Computed values

According to scalar-relativistic PBE0, an isolated neutral I–W atom pair (b = 0 trajectory on the lowest electronic state found, as a function of relative translational energy) (remark: not checked against measurements) has a classical turning point at 300 eV of 1.008 Å, a classical turning point at 1000 eV of 0.751 Å and a classical turning point at 3000 eV of 0.554 Å. According to r2SCAN+rVV10, w-GaN:B with B at 8.33% of cation sites ((0001) monodomain film, in-plane biaxial strain -3%, a single quasi-random Ga44B4N48 configuration) (remark: not checked against measurements; functionals disagree widely) has a piezoelectric modulus e33 of 0.06 C/m². At the HSE06 on r2SCAN+rVV10 geometries level, an O vacancy at the 180° domain wall on (100) in polar orthorhombic (Pca2₁) HfO2 (with the tetragonal pattern reversed and the polar layers in register, charge +2, defect at (0.25, 0.25, 0.25) of the non-polar parent's cell, 4-fold O site, one defect per 51 Å² of wall) (remark: not checked against measurements; uncorrected for its images' field, which can attract the wall) shows an absolute energy difference between the two domains of 0.008 eV. According to ωB97M-V//ωB97X-D3(BJ), the gas-phase dissociative electron attachment e⁻ + BCl2(dmae) → BCl(dmae) + Cl⁻ (dmae: 2-dimethylaminoethoxo) (remark: not checked against measurements) has a thermodynamic threshold (T = 0 K) of 1.68 eV. At the r2SCAN level, a boron interstitial in α-quartz silica (P3_221, trigonal) (charge +1, C1 symmetry, atom: the defect's B, with 3 O as neighbours) (remark: the structure may be metastable in r2SCAN) shows a single-atom spring constant k_max along the stiffest direction with all other atoms clamped of 73.7 eV/Å², a middle eigenvalue of the on-site force-constant matrix with all other atoms held fixed of 36.1 eV/Å² and a self-force constant along the softest principal axis with the rest of the lattice frozen of 12.2 eV/Å². At the PBEsol + Boltzmann transport with a constant mean free path level, beta1-NiZn (P4/mmm) (r2SCAN structure) (remark: the same calculation in r2SCAN missed its lab check; so anisotropic that a polycrystal's value can lie far from the mean) shows an apparent charge-carrier density from the modulus of the mean Hall constant at 295 K of 50.9 ×10²² cm⁻³ and a Hall mobility μ_H at 295 K per nanometer of mean free path of 0.127 cm2/V·s. According to r2SCAN+rVV10, an antipolar Pbca ZrO2 (100) slab in vacuum (6 cation layers) (indexing cell 10.1 Å × 5.3 Å × 5.1 Å, H2O uptake of 2 per 27 Å² per side) (remark: not checked against measurements; sensitive to the arrangement of H) has an absolute vacuum-level difference between the two surfaces of 0.00 eV and an ionization potential change ΔI compared with the bare slab (bulk valence band top to vacuum level, both faces averaged) of -0.45 eV. At the rev-vdW-DF2 level, an ordered monolayer of the phosphonic acid C2H7O3P (R-PO(OH)2 → RPO3H* + ½ H2, R = ethyl) on pristine (111) facet of Cu (remark: this kind of calculation missed its lab check) shows a grafting density giving the lowest per-molecule energy (of 3.64, 4.55 and 5.21) of 4.55 molecules/nm². According to harmonic transition-state theory on r2SCAN+rVV10//rev-vdW-DF2, W(OH)Cl4* → WOCl4* + H* on the Si-terminated tetragonal WSi2(112) surface (remark: the same calculation in rev-vdW-DF2 missed its lab check on barriers; only an estimate, as no saddle converged) has a log10(k_rev/s⁻¹) at 300 °C, per site at unit coverages of 1.7. At the rev-vdW-DF2 level, the reaction AlH3(N(CH3)3)* → AlH3* + N(CH3)3* on Al-terminated RuAl(100) precovered with 14.9 Al per nm² (lateral cell area: 1.07 nm²) (remark: this method missed its lab check on clean surfaces' barriers; a bond is so stretched that an adsorbate may be little more than its pieces; an adsorbed state may be short-lived; the barrier may be far too high, as the path may not begin at the reactant's lowest pose; the layer is metastable; only an estimate, as no saddle converged) shows an activation energy from the adsorbed reactant of 0.61 eV. At the PW6B95-D3(BJ)//ωB97X-D3(BJ) level, an intermediate of the gas-phase ligand exchange AlH(CH3)2 + AlI3 → AlH(CH3)I + Al(CH3)I2 (singlet, with both the old and the new bonds) (remark: not checked against measurements) shows a 298 K enthalpy referenced to the isolated reactants of -106.6 kJ/mol. According to CCSD(T)//ωB97X-D3(BJ), the LaBr2 + Br channel of gas-phase LaBr3 dissociation (remark: not checked against measurements) has a 0 K bond dissociation energy of 4.65 eV. According to ωB97M-V//ωB97X-D3(BJ), the TiF2 + O channel of gas-phase TiOF2 dissociation (remark: not checked against measurements; unsure, as CCSD(T) disagrees) has a 0 K bond dissociation energy of 6.50 eV. At the r2SCAN level, polar orthorhombic (Pca21) Hf0.5Zr0.5O2 with Gd on 6.25% of the cation sites and Ta on 6.25% of the cation sites (stress-free, one quasi-random Hf14Zr14Gd2Ta2O64 cell) (remark: not checked against measurements) shows an average ion-clamped dielectric constant ε_∞ of 4.89. According to rev-vdW-DF2, a bilayer of MoSSe (S-Mo-Se from the bottom) on MoSe2 sliding from AbA BcB to AbA CaC stacking (bottom-up stacking notation, uppercase anions, strained into a commensurate 1×1 cell) (remark: not checked against measurements; sensitive to the choice of valence shells) has an interlayer binding energy (in AbA BcB stacking) of 23.17 meV/Å², a sliding barrier (out of AbA BcB stacking) of 21.59 meV per unit cell, a sliding barrier per area (out of AbA BcB stacking) of 2.347 meV/Å², a sliding energy barrier from AbA CaC stacking of 14.01 meV per unit cell and a peak interlayer shear stress (out of AbA BcB stacking) of 602 MPa. At the PBEsol level, layered hexagonal AlN doped with 8.33 cat% Lu, held flat (wz (0001) in-plane lattice, ε_∥ = +3%, 1 SQS, Al44Lu4N48) (remark: not checked against measurements) shows an a-axis length of 3.260 Å and a lattice parameter c of 4.325 Å. At the r2SCAN + transition-state theory level, V_O in a-In-Ga-Zn-O (In:Ga:Zn = 2:3:1) (realization no. 5 of the 174-atom cell) (remark: a learned potential made the glass; not checked against measurements) shows an activation energy for defect diffusion (charge +2, 100–400 °C) of 1.32 eV and a log10 of the diffusion pre-exponential factor D_0 in cm²/s, charge state +2, 100 to 400 °C of -2.1. According to r2SCAN+rVV10, SiHMe3 adsorbed on amorphous Si3N4 with 4.3 NH2 and 4.3 NH per nm² (coverage 0.86 per nm², reacted: split into SiC3H9 (on N) and H (on Si), 1 Si-H bond opened) (remark: not checked against measurements; one small patch, and a learned potential made the glass; the surface is metastable, as it has a lower form; other products may be lower) has an E_ads for reactive adsorption from the gas phase (negative if exothermic) of -0.71 eV. At the PBE0-D3(BJ) level, the gas-phase reaction Cd(OH) → Cd + OH (remark: not checked against measurements) shows a DH_298 (bond dissociation enthalpy) of 138.4 kJ/mol and a ΔS of reaction at T = 298 K and p = 1 bar of 90 J/(mol K). At the r2SCAN+rVV10 level, the etch step *NbOF2 + *F → NbOF3(g) (the Nb is an adatom, and takes F from the terrace) on Nb(110) with 0.8 F per nm² on its terrace (1.23 nm² cell) (remark: the saddle may be that of another motion) shows a Bader charge of the reacting F atom in the activated complex of -0.80 e. At the r2SCAN level, wurtzite Al0.83Sc0.17N with La on 4.17% of the cation sites (stress-free, one quasi-random Al38Sc8La2N48 cell) (remark: the same calculation in r2SCAN+rVV10 missed its lab check) shows an ordinary component of the high-frequency dielectric tensor, E ⊥ c of 4.84 and an ion-clamped dielectric constant parallel to c of 4.97. According to RPBE, interstitial F in Mo (Im-3m) (in the lowest form on its migration path) (remark: the same calculation in PBEsol missed its lab check) has a defect relaxation volume of 12.7 Å^3. According to ωB97M-V//ωB97X-D3(BJ), the gas-phase dissociation Zn(NHtBu) → Zn + NHtBu (remark: not checked against measurements) has a 0 K bond dissociation energy of 0.73 eV. According to DLPNO-CCSD(T)/CBS//B3LYP-D4 plus ωB97M-V/SMD solvation, Si-H scission by OH⁻ (aq., Si(OSiH3)3-H cluster for native Si oxide) (3 extra explicit H2O, [etchant] = 1 M, associative pathway) (remark: this method missed its lab check) has a relative Gibbs energy of the post-reaction complex (25 °C, separated reactants as zero) of -108.1 kJ/mol.